Pt₃₁SnS₃₂ [Imm2, orthorhombic]; r²SCANh; mean atomic volume 18.8 Å^3/atom
CuTi₈N₇ [P4₃32, cubic]; r2SCAN; mean atomic volume 10.1 Å^3/atom